DFT results

Task: estimate the GGA-PBEsol result for the (0001) surface of Li2MnO2 in P-3m1 (15.7 Å film).
Answer: magnetization M 1.00 μ_B/atom

Task: estimate the GGA-PBEsol result for IrCo5 (010) in Cmmm, no. 65 (film 10.5 angstroms in thickness).
Answer: magnetization M 1.42 μ_B/atom

Q: What does GGA-PBE give for FeNi3B4 (010) in Amm2, no. 38 (film 7.1 angstroms in thickness)?
A: The magnetization M is 0.16 μ_B/atom.

Task: estimate the WC result for NiIr3 in Pm-3m, no. 221.
Answer: magnetization M 0.33 μ_B/atom

Q: What does GGA-PBE give for the (010) surface of chromium tantalate (CrTaO4) in Cmmm, no. 65 (film 9.8 angstroms in thickness)?
A: The magnetization M is 0.50 μ_B/atom.

Q: What does optB88-vdW give for FeNi4 (100) in C2/m, no. 12 (film 7.2 angstroms in thickness)?
A: The magnetization M is 1.06 μ_B/atom.

Task: estimate the GGA-PBEsol result for FeNiB2 (010) in Pmc21, no. 26 (film 11.7 angstroms in thickness).
Answer: magnetization M 0.20 μ_B/atom

Task: estimate the vdW-DF result for Mn4Ru2SiGe in P-4m2 (remark: doubtful).
Answer: magnetization M 0.50 μ_B/atom

Measurements on NiPt (disordered, Fm-3m) find a saturation moment per atom of 0.25 μB (disordered, vibrating sample magnetometer).
Q: What does GGA-PBE give for NiPt in C2/m, no. 12?
A: The magnetization M is 0.55 μ_B/atom.

Task: estimate the WC result for Ca2TiMnO6 in P4/mmm.
Answer: magnetization M 0.30 μ_B/atom

Task: estimate the GGA-PBEsol result for the (11-20) surface of RuCo3Ni2 in P3m1 (7.6 Å film).
Answer: magnetization M 1.09 μ_B/atom

Task: estimate the GGA-PBE result for the (101) surface of KFe2As2 in I4/mmm (3.6 Å film).
Answer: magnetization M 0.86 μ_B/atom

Task: estimate the GGA-PBEsol result for CdCrSe2 in R3m, no. 160.
Answer: magnetization M 1.00 μ_B/atom

Task: estimate the revPBE result for a (001) slab of cadmium oxide (CdO) (ca. 12 Å thick, outermost cadmium exchanged for iron).
Answer: magnetization M 0.83 μ_B/atom

Task: estimate the vdW-DF result for WFe2Al in Fm-3m, no. 225 (remark: not the ground state).
Answer: magnetization M 0.22 μ_B/atom

Task: estimate the GGA-PBE result for a nanosheet of Mn2P2Se5S (remark: not the ground state).
Answer: magnetization M 0.90 μ_B/atom